Simulation summary

crystal, case, method, remark, isotropic ²⁹Si hyperfine coupling a [MHz], axial ²⁹Si hyperfine coupling b (A∥ = a + 2b) [MHz]
diamond cubic Si, "carbon-germanium pair (Cᵢ–Ge_Si), charge -1, spin 1/2, about Cs symmetry, nucleus: Si with 4 Si at 2.36 to 2.43 Å, 5.72 Å from the atom with the most spin", PBEsol on HSE06 geometries, the isotropic part lacks core polarization, -64.3, -3.20